r²SCAN+rVV10 gives Ir3Pt2P2 (iridium platinum phosphide) [Pmmm] a total magnetic moment per atom of 0.0 μB/atom.

r²SCAN+rVV10 predicts that CoAu2Te5 (cobalt gold telluride) [C2/m] has a total magnetic moment per atom of 0.0 μB/atom.

r²SCAN predicts that GeTaN3 [C2/m] has a total magnetic moment per atom of 0.0 μB/atom.

r²SCAN predicts that Al3BC3 [P63/mmc] has a total magnetic moment per atom of 0.0 μB/atom.

r²SCAN predicts that CaZn2O3 [Cc] has a total magnetic moment per atom of 0.0 μB/atom.

r²SCAN+U predicts that CuCo3O4 (copper cobalt oxide) [I-42m] has a total magnetic moment per atom of 0.0 μB/atom.

r²SCAN predicts that ordered KI1.5Cl0.5 [R-3m] has a total magnetic moment per atom of 0.0 μB/atom.

r²SCAN predicts that intermetallic CrIrPt2 [P4/mmm] has a total magnetic moment per atom of 0.6 μB/atom.